When the gas-phase ligand exchange Rh(Me-amd)(CO)2 + Zn(C2H5)2 → Rh(C2H5)(CO)2 + Zn(Me-amd)(C2H5) (Me-amd: N,N'-dimethylacetamidinate) is calculated with ωB97X-D3(BJ), the distance between the newly bonded Rh and C atoms in the first product is 2.05 Å, the MBO(Rh–C) for the new bond in the first product is 0.75 and the net atomic charge of Rh in the first product by Hirshfeld partitioning is 0.14 e.
We ran ωB97X-D3(BJ) on the gas-phase ligand exchange Rh(EtCp)(CO)2 + Al(CH3)3 → Rh(CH3)(CO)2 + Al(EtCp)(CH3)2 and found that its r(Rh–C) of the reacting bond in the first reactant is 2.22 Å, its Rh–C Mayer bond order in the first reactant (reacting bond) is 1.67, its Hirshfeld partial charge on the Rh atom of the first reactant is 0.21 e, its length of the reacting Al–C bond in the second reactant is 1.96 Å, its Mayer bond order of the second reactant's reacting aluminum–carbon bond is 1.05 and its net atomic charge of Al in the second reactant from Hirshfeld analysis is 0.59 e.
We ran ωB97X-D3(BJ) on the gas-phase protolysis Rh(EtCp)(chd) + HI → Rh(chd)I + EtCpH (EtCpH: 1-ethylcyclopentadiene, chd: 1,3-cyclohexadiene) and found that its r(Rh–C) of the reacting bond in the first reactant is 2.21 Å, its Rh–C Mayer bond order in the first reactant (reacting bond) is 1.84, its Hirshfeld partial charge on the Rh atom of the first reactant is 0.33 e, its length of the reacting H–I bond in the second reactant is 1.61 Å and its Mayer bond order of the second reactant's reacting hydrogen–iodine bond is 0.99.